First-principles data

free pair of neutral chromium and iodine atoms, positive sign corresponds to δ+ on I, lowest electronic state obtained
functional: scalar-relativistic r2SCAN
electric dipole moment μ(r = 0.3 Å): 2.03 D
electric dipole moment μ(r = 0.35 Å): 0.64 D
electric dipole moment μ(r = 0.4 Å): -0.29 D
electric dipole moment μ(r = 0.45 Å): -2.15 D
electric dipole moment μ(r = 0.5 Å): -1.54 D
electric dipole moment μ(r = 0.6 Å): -1.53 D

an isolated pair of neutral Xe and Au atoms, lowest electronic state found, positive if the Au end is positive
functional: scalar-relativistic r2SCAN
electric dipole moment μ(r = 0.4 Å): -2.93 D
electric dipole moment μ(r = 0.45 Å): -3.59 D
electric dipole moment μ(r = 0.5 Å): -0.90 D
electric dipole moment μ(r = 0.6 Å): -2.71 D
electric dipole moment μ(r = 0.7 Å): -2.10 D
electric dipole moment μ(r = 0.8 Å): -0.10 D

gaseous HF
functional: PBE0-D3(BJ)
μ: 1.80 D
HOMO energy (E_HOMO): -11.82 eV
computed H-L gap: 11.44 eV
ZPE: 24.8 kJ mol⁻¹
S°(298 K): 174 J/(mol K)

gaseous C8H20Sb2 (SMILES C[CH2][Sb]([CH2]C)[Sb]([CH2]C)[CH2]C), from the crystal with space group P-1, 2 formula units per primitive cell
functional: rev-vdW-DF2
remark: the crystal's bond lengths may be wrong, to judge by measurements
electric dipole moment: 0.55 D
harmonic frequency of the softest vibrational mode: 31 1/cm
mean Sb-Sb bond length: 2.871 Å
mean Sb-C bond length: 2.212 angstrom

gaseous SiCl(CH3)2(OCH3)
functional: ωB97X-D3(BJ)
electric dipole moment: 1.84 D

gaseous Hf(MeCp)H3
functional: PBE0-D3(BJ)
molecular dipole moment: 2.35 D
E(HOMO): -7.52 eV
computed H-L gap: 6.09 eV
zero-point vibrational energy: 340.5 kJ mol⁻¹
S°(298 K): 384 J/(mol K)
harmonic wavenumber of the most intense infrared absorption: 1664 1/cm

free pair of neutral iridium and thallium atoms, positive sign corresponds to δ+ on Tl, lowest electronic state obtained
functional: scalar-relativistic r2SCAN
electric dipole moment μ(r = 1 Å): -0.42 D
electric dipole moment μ(r = 1.1 Å): -1.72 D
electric dipole moment μ(r = 1.2 Å): -1.53 D
electric dipole moment μ(r = 1.3 Å): -1.02 D
electric dipole moment μ(r = 1.4 Å): -0.31 D
electric dipole moment μ(r = 1.5 Å): 0.34 D

gaseous Si(hmds)(OMe)3, hmds: bis(trimethylsilyl)amido
functional: PBE0-D3(BJ)
molecular dipole moment: 0.94 D
E(HOMO): -7.12 eV
computed H-L gap: 6.82 eV
zero-point vibrational energy: 943.3 kJ mol⁻¹
S°(298 K): 720 J/(mol K)
harmonic wavenumber of the most intense infrared absorption: 941 1/cm